Calculated properties

An In atom (bonded to 5 O; to 6 O without the defect; 2.45 Å from the defect) at an O vacancy (charge 0; the missing O was bonded to 3 In and 1 Zn; nearest metals In at 2.0 Å, In at 2.1 Å, In at 2.5 Å, Zn at 2.8 Å and In at 3.0 Å) in amorphous oxide of In and Zn in the atomic ratio 2:1 was studied in LAK on r²SCAN geometries (remark: such values missed their lab check, which had only other elements; a learned potential made the glass; it may ionize in a larger cell), where its quadrupole coupling C_Q of ¹¹⁵In equals 164 MHz.
An In atom (bonded to 6 O at 2.07 to 2.57 Å) in amorphous In2O3 (defect-free, quenched sample 6) was studied in r²SCAN with semicore states (remark: such values missed their lab check, which had only other elements; a learned potential made the glass), where its quadrupole coupling C_Q of ¹¹⁵In equals -176 MHz.
An In atom (bonded to 5 O; to 6 O without the defect; 2.60 Å from the defect) at interstitial H (charge +1; as a hydroxyl; nearest metals Ga at 2.6 Å, In at 2.6 Å, In at 2.8 Å, In at 3.0 Å and In at 3.3 Å) in amorphous In-Ga-Zn oxide (In:Ga:Zn = 4:1:1) was studied in HSE06 on r²SCAN geometries (remark: such values missed their lab check, which had only other elements; a learned potential made the glass; the structure isn't a minimum in HSE06; includes a lasting rearrangement of the glass), where its quadrupole coupling C_Q of ¹¹⁵In equals -134 MHz.
Within HSE06 on r²SCAN geometries, an In atom (bonded to 6 O; 2.85 Å from the defect) at an O vacancy (charge +2; the missing O was bonded to 1 In and 2 Ga; nearest metals In at 2.3 Å, Ga at 2.3 Å, Ga at 2.4 Å, In at 2.9 Å and In at 3.4 Å) in amorphous InGaZnO_x (In/Ga/Zn molar ratio 3/2/1) (remark: such values missed their lab check, which had only other elements; a learned potential made the glass; includes a lasting rearrangement of the glass) is found to have a quadrupole coupling C_Q of ¹¹⁵In of -221 MHz.
An In atom (bonded to 5 O; 2.72 Å from the defect) at two interstitial H from a split H2 (charge 0; as one H on metal and a hydroxyl; the metals nearest to either H are Zn at 1.6 Å, Zn at 2.4 Å, Zn at 2.5 Å, In at 2.6 Å and In at 2.7 Å) in amorphous In-Zn oxide (In:Zn = 1:5) was studied in HSE06 on r²SCAN geometries (remark: such values missed their lab check, which had only other elements; a learned potential made the glass; includes a lasting rearrangement of the glass), where its quadrupole coupling C_Q of ¹¹⁵In equals -158 MHz.
Within LAK on r²SCAN geometries, an In atom (bonded to 6 O; 2.91 Å from the defect) at interstitial H (charge +1; as a hydroxyl; nearest metals Ga at 2.4 Å, Ga at 2.4 Å, In at 2.8 Å, In at 2.9 Å and Ga at 3.0 Å) in amorphous oxide of In and Ga in the atomic ratio 1:1 (remark: such values missed their lab check, which had only other elements; a learned potential made the glass; includes a lasting rearrangement of the glass) is found to have a quadrupole coupling C_Q of ¹¹⁵In of 38 MHz.
Within LAK on r²SCAN geometries, an In atom (bonded to 6 O; 3.63 Å from the defect) at an O vacancy with one H 3.0 Å away (charge -1; as H on metal; the missing O was bonded to 1 Ga and 2 Zn; the metals nearest to the vacant site are Ga at 1.6 Å, Zn at 1.7 Å, Zn at 2.0 Å, Zn at 3.0 Å and Zn at 3.2 Å) in amorphous InGaZnO_x (In/Ga/Zn molar ratio 5/1/3) (remark: such values missed their lab check, which had only other elements; a learned potential made the glass; it may ionize in a larger cell; metals trap two of the electrons, and in HSE06 such forms are almost never as stable as charge +1; the sign means little, as η is near 1) is found to have a quadrupole coupling C_Q of ¹¹⁵In of 237 MHz.
Within HSE06 on r²SCAN geometries, an In atom (bonded to 5 O; 3.54 Å from the defect) at interstitial H (charge -1; as H on metal; nearest metals Zn at 1.7 Å, Zn at 1.8 Å, Zn at 2.8 Å, Zn at 3.1 Å and In at 3.5 Å) in amorphous oxide of In and Zn in the atomic ratio 1:1 (remark: such values missed their lab check, which had only other elements; a learned potential made the glass; usually not the lowest form at this charge) is found to have a quadrupole coupling C_Q of ¹¹⁵In of 217 MHz.
An In atom (bonded to 6 O at 2.12 to 2.36 Å) (the lower in coupling of 2 such) in amorphous oxide of In and Ga in the atomic ratio 3:1 (defect-free, quenched sample 6) was studied in LAK on r²SCAN geometries (remark: such values missed their lab check, which had only other elements; a learned potential made the glass), where its quadrupole coupling C_Q of ¹¹⁵In equals -150 MHz.
An In atom (bonded to 6 O; to 5 O without the defect; 3.76 Å from the defect) at an O vacancy (charge +2; the missing O was bonded to 2 In and 2 Zn; nearest metals Zn at 2.2 Å, In at 2.3 Å, In at 2.5 Å, Zn at 2.5 Å and In at 3.4 Å) in amorphous In-Ga-Zn oxide (In:Ga:Zn = 10:1:1) was studied in LAK on r²SCAN geometries (remark: such values missed their lab check, which had only other elements; a learned potential made the glass), where its quadrupole coupling C_Q of ¹¹⁵In equals -263 MHz.
Within r2SCAN, an In atom (neighbours O at 2.05, 2.06, 2.07, 2.09 and 2.52 Å; nearest metal Zn at 3.18 Å; 2.58 Å from the defect) at interstitial H (charge +1; as a hydroxyl; nearest metals In at 2.6 Å, In at 2.7 Å, In at 2.8 Å, In at 2.9 Å and Ga at 3.1 Å) in amorphous In-Ga-Zn oxide (In:Ga:Zn = 4:2:3) (remark: such values missed their lab check, which had only other elements; a learned potential made the glass) is found to have a quadrupole coupling C_Q of ¹¹⁵In of 163 MHz and a field-gradient asymmetry η of 0.24.
Within LAK on r²SCAN geometries, an In atom (bonded to 6 O; to 5 O without the defect; 2.63 Å from the defect) at interstitial H (charge -1; as a hydroxyl; nearest metals In at 2.6 Å, Zn at 2.8 Å, In at 2.8 Å, In at 2.9 Å and In at 3.0 Å) in amorphous InGaZnO_x (In/Ga/Zn molar ratio 3/1/1) (remark: such values missed their lab check, which had only other elements; a learned potential made the glass; it may ionize in a larger cell; metals trap two of the electrons, and in HSE06 such forms are almost never as stable as charge +1; includes a lasting rearrangement of the glass) is found to have a quadrupole coupling C_Q of ¹¹⁵In of -247 MHz.
An In atom (bonded to 5 O; to 6 O without the defect; 2.36 Å from the defect) at an O vacancy (charge +2; the missing O was bonded to 1 In, 1 Ga and 2 Zn; nearest metals Zn at 2.1 Å, Zn at 2.3 Å, In at 2.4 Å, Ga at 2.4 Å and Zn at 3.3 Å) in amorphous In-Ga-Zn oxide (In:Ga:Zn = 2:1:3) was studied in HSE06 on r²SCAN geometries (remark: such values missed their lab check, which had only other elements; a learned potential made the glass), where its quadrupole coupling C_Q of ¹¹⁵In equals 238 MHz.
Within HSE06 on r²SCAN geometries, an In atom (bonded to 5 O; to 4 O without the defect; 2.84 Å from the defect) at interstitial H (charge +1; as a hydroxyl; nearest metals Ga at 2.5 Å, In at 2.6 Å, In at 2.8 Å, In at 2.8 Å and In at 3.1 Å) in amorphous In-Ga-Zn oxide (In:Ga:Zn = 2:3:1) (remark: such values missed their lab check, which had only other elements; a learned potential made the glass; the sign means little, as η is near 1) is found to have a quadrupole coupling C_Q of ¹¹⁵In of -263 MHz.
Within r2SCAN, an In atom (neighbours O at 2.10, 2.20, 2.23, 2.24 and 2.25 Å; H at 1.96 Å; nearest metal Zn at 3.08 Å; 1.96 Å from the defect) at an O vacancy with one H 4.4 Å away (charge -1; as H on metal; the missing O was bonded to 3 In; the metals nearest to the vacant site are In at 1.5 Å, In at 2.2 Å, Ga at 2.5 Å, In at 2.7 Å and In at 3.5 Å) in amorphous In-Ga-Zn oxide (In:Ga:Zn = 3:1:2) (remark: such values missed their lab check, which had only other elements; a learned potential made the glass; it may ionize in a larger cell; metals trap two of the electrons, and in HSE06 such forms are almost never as stable as charge +1; includes a lasting rearrangement of the glass) is found to have a quadrupole coupling C_Q of ¹¹⁵In of -154 MHz and a field-gradient asymmetry η of 0.41.
Within LAK on r²SCAN geometries, an In atom (bonded to 5 O; to 6 O without the defect; 2.40 Å from the defect) at an O vacancy (charge +2; the missing O was bonded to 2 In and 1 Ga; nearest metals Ga at 2.1 Å, In at 2.2 Å, In at 2.4 Å, Ga at 2.9 Å and Ga at 3.4 Å) in amorphous oxide of In and Ga in the atomic ratio 1:2 (remark: such values missed their lab check, which had only other elements; a learned potential made the glass) is found to have a quadrupole coupling C_Q of ¹¹⁵In of 213 MHz.